Within r²SCAN, K2Na2CeO4 (potassium sodium cerium oxide) (space group C2/m, monoclinic) is found to have a vibrational Helmholtz free energy at 50 K of 44 meV atom⁻¹, a vibrational Helmholtz free energy at 100 K of 42 meV atom⁻¹, a vibrational Helmholtz free energy at 200 K of 29 meV atom⁻¹, a vibrational Helmholtz free energy at 298 K of 7 meV atom⁻¹, a vibrational Helmholtz free energy at 600 K of -103 meV atom⁻¹ and a vibrational Helmholtz free energy at 1000 K of -307 meV atom⁻¹.
Within r2SCAN+rVV10, Cs3LaI6 (cesium lanthanum iodide) (space group P4_2/m, tetragonal) is found to have a vibrational Helmholtz free energy at 50 K of 7 meV atom⁻¹, a vibrational Helmholtz free energy at 100 K of -6 meV atom⁻¹, a vibrational Helmholtz free energy at 200 K of -50 meV atom⁻¹, a vibrational Helmholtz free energy at 298 K of -106 meV atom⁻¹, a vibrational Helmholtz free energy at 600 K of -323 meV atom⁻¹ and a vibrational Helmholtz free energy at 1000 K of -670 meV atom⁻¹.